First-principles data

Task: estimate the r2SCAN+rVV10 result for the reaction O-H* + Ru(chd)(CO)3 → O-Ru(CO)3(chd·H)* (Ru(chd)(CO)3 = tricarbonyl(1,3-cyclohexadiene)ruthenium) on O-terminated TiN(111) with 1 ML O on the sites of the next N layer and H on 1/3 of the O atoms (surface cell area 0.93 nm²).
Answer: length of the H-C bond created by the reaction, measured in the product 1.10 Å and length of the Ru-O bond created by the reaction, measured in the product 2.18 Å